According to transition-state theory on optB88-vdW//r2SCAN+rVV10, the reaction O-H* + Ru(C6H6)(chd) → O-Ru(C6H6)(chd·H)* (Ru(C6H6)(chd) = (benzene)(1,3-cyclohexadiene)ruthenium) on amorphous TiO2 with 4.1 OH per nm² (1.46 nm² cell, gas at 10 Pa) (remark: r2SCAN+rVV10 missed its lab check on sticking probabilities; a lower path may exist; one patch of a glass that a learned potential made; the product can fall back, so it assumes a further step that takes 1 s) has a log10 of the net turnover frequency in s⁻¹ at 150 °C, neglecting competing reactions of 2.2, a log10 of the net turnover frequency in s⁻¹ at 250 °C, neglecting competing reactions of -0.9, a log10 of the net turnover frequency in s⁻¹ at 350 °C, neglecting competing reactions of -3.3 and a log10 of the net turnover frequency in s⁻¹ at 450 °C, neglecting competing reactions of -5.0.
At the r²SCAN level, Ni at the Ru/TiN coincidence phase boundary, (0001) plane of Ru against the Ti-terminated (111) plane of TiN (one solute atom per 1.01 nm², matched at 16:13 surface cells, rotated by 13.9°, TiN strained by 0.3% and 0.3%) (remark: not checked against measurements; an idealized interface, with no sites tried inside the TiN; the conductor would break within itself first) shows a ΔE$_{seg}$ (free surface) for a solute moving from a bulk Ru substitutional site onto the TiN fracture surface, negative if bound of -0.21 eV.
According to HISS, an O vacancy near the interface of amorphous HfO2 on amorphous SiO2 (1.2 Å into the amorphous HfO2 from interface 1, total charge +2, reaction: H in the O vacancy + H on a nearby anion → the vacancy + H2) (remark: one path at one site in one model; an end point may not be fully relaxed; may include a change elsewhere in the stack; the reactants have a lower arrangement; not checked against measurements) has a forward activation energy of 0.88 eV and a ΔE$_{rxn}$ of -0.05 eV.
According to PBE0-D3(BJ)//ωB97X-D3(BJ), the gas-phase protolysis Ru(C2H5)Cp(CO)2 + CH3CH(CH3)OH → Ru(CH3CH(CH3)O)Cp(CO)2 + C2H6 (remark: the same calculation in ωB97M-V missed its lab check on activation energies) has a ΔH‡(298 K) relative to separated reactants on the singlet surface of 199.4 kJ/mol.
According to r²SCAN, a vacancy of Ga next to interstitial H in InGaZnO4 (space group P2/m) (with its cations ordered, net spin 0 μB at charge 0 and 1 μB at charge -1, in a metastable form at charge 0) (remark: one charge is never the lowest (negative U); a lower electronic state was found) has an offset ΔQ of the potential energy curve minima for charge states 0 and -1 of 0.86 amu^½ Å and a ΔR$_{max}$ between charge states 0 and -1 of 0.04 Å.
According to rev-vdW-DF2, the reaction Al(Cp)* → Al* + (Cp)* on Al/Co-terminated CoAl(110) (remark: this method puts whole depositions too far uphill) has a reaction energy at infinite separation of the adsorbed species of 0.36 eV.
According to ωB97M-V//r2SCAN+rVV10, an inhibitor layer of methanethiol (bound by MeSH + OH* → CH3S* + H2O) on a-HfO$_{2}$ with an OH site density of 6.7 sites/nm² (1.19 nm² cell) (remark: r2SCAN+rVV10 missed its lab check on layers' densities and losses; one patch of a glass that a learned potential made) has a reaction energy per newly adsorbed molecule as the surface density rises from 0 to 0.8 molecules/nm² of 0.08 eV, a reaction energy per newly adsorbed molecule as the surface density rises from 0.8 to 1.7 molecules/nm² of 0.10 eV, a reaction energy per newly adsorbed molecule as the surface density rises from 1.7 to 2.5 molecules/nm² of -0.10 eV, a reaction energy per newly adsorbed molecule as the surface density rises from 2.5 to 3.3 molecules/nm² of 0.31 eV and a reaction energy per newly adsorbed molecule as the surface density rises from 3.3 to 4.2 molecules/nm² of 0.61 eV.
According to optB88-vdW//rev-vdW-DF2, SiCl on Si-terminated tetragonal MoSi$_{2}$(112) (remark: the same calculation in rev-vdW-DF2 missed its lab check; the surface itself rearranges) has a formation energy E$_{f}$ with respect to gaseous SiH$_{4}$, HCl and H$_{2}$ of -0.98 eV.
According to ωB97X-D3(BJ), the transition state of the gas-phase reaction Ti(N(CH3)2)4 + C6H5OH → Ti(OC6H5)(N(CH3)2)3 + HN(CH3)2 (singlet path; second reactant: a molecular model of a phenolic hydroxyl; surface modeled: an oxidised carbon mask, or a resist) has a r_Ti–N (breaking bond) of 2.07 Å, a breaking-bond Ti-N MBO of 0.65, a r_H–O (breaking bond) of 1.11 Å, a breaking-bond H-O MBO of 0.63, a Ti···O separation in the nascent bond of 2.48 Å and a Mayer bond order of the forming Ti-O bond of 0.29.
At the r²SCAN level, carbon at the coincidence-lattice interface of rhodium (111) with the nitrogen-terminated (111) face of TiN (most stable interstitial site, one solute atom per 1.00 nm², matched at 16:13 surface cells, rotated by 13.9°, TiN strained by -0.4% and -0.4%) (remark: not checked against measurements; an idealized interface, with no sites tried inside the TiN) shows an energy of the segregated solute minus that of the solute on an interstitial site in bulk Rh of -0.14 eV.
At the harmonic transition-state theory on RPBE//rev-vdW-DF2 level, the reaction Ir(hfac)(CO)2* + O* → Ir(hfac)(CO)* + CO2* on Ir(111) (hfac: hexafluoroacetylacetonate) shows a log10 of the forward rate constant in site⁻¹ s⁻¹ at 200 °C and unit coverages of -3.6, a log10 of the forward rate constant in site⁻¹ s⁻¹ at 300 °C and unit coverages of -0.7, a log10 of the forward rate constant in site⁻¹ s⁻¹ at 400 °C and unit coverages of 1.3 and a log10(k$_{rev}$/s⁻¹) at 300 °C, per site at unit coverages of -3.3.
At the r2SCAN ΔSCF level, interstitial H next to interstitial O in α-Al2O3 (space group R-3c) (charge +1, atom: Al with 6 O at 1.76 to 2.29 Å, 2.1 Å from the defect) (remark: such values missed their lab check, which had only other elements) shows an Al 2p core-electron binding energy shift (ΔCEBE) relative to the pristine lattice of 0.71 eV, an Al 2p BE shift due to initial-state effects, relative to the perfect lattice of 0.73 eV and a ΔE$_{B}$(Al 2p) due to final-state effects (vs. the pristine host) of -0.02 eV.
At the HSE06 (relaxed in HSE06) level, the O-site N dopant in amorphous InGaZnO (In/Ga/Zn = 2/1/1) (at an O site originally bonded to In at 2.10 Å, In at 2.17 Å, In at 2.19 Å, In at 2.38 Å) (remark: a learned potential made the glass; not checked against measurements, and a related check on crystals missed; one site in one model; includes a lasting rearrangement of the glass) shows an E$_{c}$ − ε(+/0) of 1.00 eV, an ε(+/-) − E$_{v}$ of 1.45 eV and an ε(+/0) − E$_{v}$ of 1.52 eV.
According to ωB97M-V/SMD//B3LYP-D4, the aqueous reaction H2O2 + SnH3(SiH3) → H2O + SnH3(OSiH3) (undissociated molecules at 1 mol/L in pure water, no explicit solvent) (remark: checked against only a few measurements) has a free-energy change ΔG from reactants to products at 25 °C of -420.9 kJ/mol and an electronic energy of reaction of -434.2 kJ/mol.
According to r2SCAN+rVV10, the band of the scissor of NH2 bonded to N (mixed with the wag of NH2 bonded to N; one mode per cell) at the reacting site after the step N-MoF5* + N2H4 → N-MoF4(NHNH2)* + HF (earlier: MoF6 binds at N-H and loses F as HF; one surface proton had also moved) on (0001) surface of β-Si$_{3}$N$_{4}$ bearing 6.0 NH$_{2}$ and 6.0 NH per square nanometer (1.5 nm² cell) (remark: not checked against measurements; the product may have lower forms) has an absolute IR intensity A per cell (E-field perpendicular to the surface) of 11 km/mol.
At the HSE06 (relaxed in HSE06) level, oxygen vacancy in amorphous In–Zn–O (In:Zn = 1:5) (150-atom sample no. 1) (remark: a learned potential made the glass; not checked against measurements; the RPA puts such levels lower in energy; corrected for the glass's own relaxation) shows a trap depth below E$_{C}$ of the (+2/0) level, with the energetically preferred site taken for each charge of -0.15 eV.
According to PBEsol ΔSCF on r2SCAN+rVV10 geometries, a Si atom (in SiH2; bonded to 2 H, and to 2 Ni of the surface; one of 2 alike) of reacted Si2H6 (split into H4Si2 (on Ni) and 2 × H (on Si)) on NiSi(010) (clean surface, Pnma indexing, b = shortest axis) (coverage 0.89 per nm²) (remark: not checked against measurements; the thin slab distorts; the surface is metastable, as it has a lower form; other products may be lower) has a ΔBE(Si 2p3/2) vs. Si bonded to 3 H and Si in Si$_{2}$H$_{6}$(g) after adding Φ of the adsorbate-free surface of -2.59 eV.
According to harmonic transition-state theory on r2SCAN+rVV10//rev-vdW-DF2, the loss of one CH$_{3}$CH(CH$_{2}$)CH$_{3}$ ligand from Al(CH$_{3}$CH(CH$_{2}$)CH$_{3}$)3F* to form Al(CH$_{3}$CH(CH$_{2}$)CH$_{3}$)2F* + CH$_{3}$CH(CH$_{2}$)CH$_{3}$* on the aluminum/rhodium-terminated RhAl(110) facet (remark: the same calculation in rev-vdW-DF2 missed its lab check on barriers) has a log10(k$_{f}$/s⁻¹) at 200 °C of 5.0, a log10(k$_{f}$/s⁻¹) at 300 °C of 6.5, a log10(k$_{f}$/s⁻¹) at 400 °C of 7.5 and a log10(k$_{rev}$/s⁻¹) at 300 °C, per site at unit coverages of 0.4.
According to r2SCAN+rVV10, one H2 molecule in densified SiO$_{2}$ glass (at one cell's lowest site, centred 2.76 Å from the nearest atom of the undisturbed glass, closest contact H to O 2.47 Å) (remark: not checked against measurements; the glass is a bond-switching model) has a solution energy E$_{sol}$ (gas-phase reference, negative = bound) of -0.10 eV and a zero-point vibrational energy (ZPVE) correction to the solution energy of 0.08 eV.
At the optB88-vdW//r2SCAN+rVV10 level, the reaction Ru(acac)2(CO)2 → Ru(acac)2(CO)* + CO (Ru(acac)2(CO)2 = bis(acetylacetonato)dicarbonylruthenium) on OH-covered Cu$_{2}$O(100) (5.6 bridging OH per nm²), a model for native Cu oxide (1.43 nm² cell) (remark: r2SCAN+rVV10 missed its lab check on barriers) shows an energy barrier with respect to the adsorbed state of 1.54 eV and a ΔE$_{TS}$ (vs. separated reactants) of 0.38 eV.
At the r²SCAN level, the Σ39 (752)[-111] symmetric tilt grain boundary in diamond-cubic Si (remark: not checked against measurements) shows a separation energy per unit area with respect to the crystal's relaxed free surfaces of 2.85 J/m² and an energy per unit area to cleave the defect-free crystal along the boundary planes of 3.48 J/m².
At the rev-vdW-DF2 level, the reaction TiCl2* → TiCl* + Cl* on Si-terminated C49-TiSi2(021) (axes a < c < b) shows a d(Ti–Cl) at the transition state for the bond being cleaved of 3.16 Å, an absolute value of the transition-state imaginary frequency, frozen slab of 55 cm^-1, a net charge on the adsorbate at the saddle point (Bader partitioning) of 0.01 e and a zero-point energy correction to the forward activation energy of -0.01 eV.
According to optB88-vdW//rev-vdW-DF2, SiCl2I2 adsorbed on Ni-terminated δ-Ni2Si(100) (axes b < a < c) (remark: the same calculation in rev-vdW-DF2 missed its lab check; some starts fell apart, so it may be short-lived) has an energy of adsorption (negative = exothermic) of -1.73 eV and a formation energy relative to HCl(g), SiH$_{4}$(g), HI(g) and H$_{2}$(g) of -4.68 eV.
According to rev-vdW-DF2, SiCl2CH3* dissociation to SiClCH3* + Cl* at the (111) surface of nickel (remark: not checked against measurements) has a reaction energy at infinite separation of the adsorbed species of -0.56 eV.
According to scalar-relativistic r2SCAN, a homonuclear pair of neutral potassium atoms in isolation (lowest electronic state found, classical scattering by the repulsive part of the potential, by centre-of-mass energy) (remark: not checked against measurements) has a σ$_{MT}$(E = 100 eV) of 3.83 Å², a σ$_{MT}$(E = 300 eV) of 2.07 Å², a σ$_{MT}$(E = 1000 eV) of 0.938 Å² and a σ$_{MT}$(E = 3000 eV) of 0.406 Å².
At the harmonic transition-state theory on r2SCAN+rVV10//rev-vdW-DF2 level, the reaction Al(C2H5)Cl* → AlCl* + C2H5* on Al-terminated RuAl(100) (remark: the same calculation in rev-vdW-DF2 missed its lab check on barriers) shows a log10(k$_{f}$/s⁻¹) at 200 °C of 2.7, a log10(k$_{f}$/s⁻¹) at 300 °C of 4.4, a log10(k$_{f}$/s⁻¹) at 400 °C of 5.7 and a log10(k$_{rev}$/s⁻¹) at 300 °C, per site at unit coverages of 9.6.
According to PBEsol, NaAuGe (space group Imm2, no. 44) (r2SCAN structure, axes a < b < c) has an average Fermi velocity of 8.01 ×10⁵ m/s.
At the HSE06 level, the $\mathrm{V_{Ga}}$-$\mathrm{N_{O}}$ complex in β-gallium sesquioxide (charge +3, spin 1/2, on the Ga site with 4 O at a mean 1.84 Å and the O site with 3 Ga at a mean 1.91 Å, about Cs symmetry, nucleus: Ga with 5 O at 1.89 to 2.05 Å, 3.52 Å from the atom with the most spin, mean of 2 alike) shows an e²qQ/h for ⁶⁹Ga of 29.9 MHz, an asymmetry parameter of the electric-field-gradient (EFG) tensor of 0.46, a local spin population from Voronoi analysis of 0.004 electrons, a site-projected net spin of p character (PAW sphere) of 0.001 electrons and a N$_{d}$↑ − N$_{d}$↓ in the atom's PAW sphere of 0.001 electrons.
According to LAK on r2SCAN geometries, an O atom (bonded to 2 In, 1 Ga and 1 Zn; to 1 In, 1 Ga and 1 Zn without the defect; 3.67 Å from the defect) at an O vacancy (charge +2; the missing O was bonded to 1 In, 2 Ga and 1 Zn; nearest metals Ga at 1.9 Å, Ga at 2.2 Å, Zn at 2.3 Å, In at 2.7 Å and Ga at 3.0 Å) in amorphous In-Ga-Zn-O (In:Ga:Zn = 2:3:1) (remark: such values missed their lab check; a learned potential made the glass) has a C_Q(¹⁷O) of 3.78 MHz.
According to B2GP-PLYP-D3(BJ)//ωB97X-D3(BJ), the gas-phase ion-pair formation e⁻ + Y(EtCp)3 → Y(EtCp)2⁺ (rearranged) + EtCp⁻ + e⁻ (remark: not checked against measurements) has a minimum energy thermochemically required for the reaction at 0 K of 6.70 eV.
At the PBEsol ΔSCF on r2SCAN+rVV10 geometries level, an O atom (bonded to H, and to Ti of the surface) of intact adsorbed OH on clean (100) surface of TiN (coverage 0.86 per nm²) (remark: not checked against measurements) shows a XPS chemical shift of O 1s vs. O bonded to 2 H in H$_{2}$O(g) (adsorbate-free surface work function added) of -5.87 eV.
At the r2SCAN+rVV10 level, a lone Mo adatom on 1.5% biaxially compressed Ta(110) (remark: this method missed its lab check on metal adatoms) shows an atomic adsorption energy with respect to the isolated atom (negative means binding) of -4.880 eV.